{"compound": "Nb2Mn3Pd", "space_group": "P63/mmc", "method": "PBEsol", "cell volume per atom [A^3/atom]": 13}
{"compound": "rhombohedral LiNaGeTeO₆", "space_group": "R3, rhombohedral", "system": "-2% biaxial strain parallel to (0001)", "method": "PBEsol", "calculated direct band gap [eV]": 3.520}
{"compound": "monoclinic ScOI", "space_group": "C2/m, monoclinic", "system": "-3% biaxial strain parallel to (100)", "method": "rVV10", "effective mass of electrons [m₀]": 1.55}
{"compound": "monoclinic Ac₄SiGeI₄", "space_group": "P2/m, monoclinic", "system": "+1.2% biaxial strain parallel to (001)", "method": "B1WC", "calculated energy band gap [eV]": 1.0}